Compound & Symmetry & Method & Result \\
\hline
scandium zirconium silicide (Sc$_{2}$Zr$_{3}$Si$_{4}$) & P2$_{1}$/c & GGA-PBE & heat of formation -0.83 eV per atom \\
cesium gallium hydride (CsGaH$_{2}$) & Cmcm & r2SCAN meta-GGA & atomic volume 22.5 Å³ per atom \\
Cs$_{4}$Pb$_{3}$P$_{4}$S$_{15}$ & P1 & r2SCAN meta-GGA & atomic volume 30.3 Å³ per atom \\
CaGa2As2 & R-3m & r²SCAN+rVV10 & heat of formation -0.77 eV per atom \\
TiOsP & P-62m & r²SCAN+rVV10 & net magnetization 0.00 μ_B/atom \\
KCrO$_{2}$(AsO$_{4}$) & P$\bar{1}$ & r²SCAN+rVV10 & mass density 3.72 g/cm³; cohesive energy of the solid 4.43 eV per atom \\
Th2Os & I4/mcm & r2SCAN meta-GGA & bulk elastic modulus 84 GPa \\
Cs$_{2}$Sb$_{2}$O$_{5}$ & P4/nmm & r2SCAN meta-GGA & calculated energy gap 2.74 eV \\
TiB12 & Fm-3m & GGA-PBE & net magnetization 0.00 μ_B/atom \\
NaLiPb2F6 & Fm-3m & r²SCAN+rVV10 & heat of formation -2.69 eV per atom \\
yttrium nickel silicide (YNi$_{2}$Si$_{2}$) & I4/mmm & the RPA on formation and cohesion (on PBEsol's orbitals) & RPA formation energy -0.82 eV per atom \\
Ti$_{2}$Fe$_{5}$ intermetallic & P6/mmm & r2SCAN meta-GGA & mass density 6.75 g/cm³; E$_{hull}$ (compound itself excluded from the hull) 89 meV atom⁻¹; cohesive energy of the solid 4.77 eV per atom; DOS(E$_{F}$) 0.49 per eV per atom \\